Formula & Symmetry & Case & Method & Remark & Typical spacing from one fluorine atom to the closest other fluorine atom [Å] & Typical nearest-neighbor distance from F to Ni [Å] & Typical nearest-neighbor distance from F to Si [Å] & Typical spacing from one nickel atom to the closest other nickel atom [Å] & Typical nearest-neighbor distance from Ni to Si [Å] & Typical spacing from one silicon atom to the closest other silicon atom [Å] \\
\hline
NiSi2 & Fm-3m & randomly placed F atoms on Si sites, 2.9 per 100 lattice sites, or 4% of the Si sites & DFT-PBEsol & many defects may have changed form on relaxing; not fully relaxed & 2.95 & 2.09 & 1.73 & 3.72 & 2.30 & 2.64 \\